Crystal, Case, Theory, Remark, Potential energy (relative to the slab at rest and the projectile far away) [eV]
"Si(100)-(2×1), with one H on each dimer atom, after adding 5.1 HCl per nm²", "one impact of a neutral 25 eV Ar atom, impinging along the normal, aimed 0.1 Å from the highest Si, with the line 1.65 Å from an Cl atom 1.1 Å over the top and 0.10 Å from an Si atom in the top level, surface at 0 K, at maximum projectile force", DFT (r2SCAN), "not checked against measurements; one trajectory, not a mean", 13.26
p(2×1)-O/Mo(110) with O at 0.5 ML in 3-fold hollow sites, "one impact of a neutral 15 eV Ar atom, θ = 0°, impact point 0.1 Å from the topmost atom, O, trajectory 0.10 Å from O sitting 1.1 Å above the top and 1.65 Å from top-level Mo, T = 0 K, at the instant of maximum force on the projectile", PBEsol on r2SCAN geometries, "not checked against measurements; one trajectory, not a mean", 6.42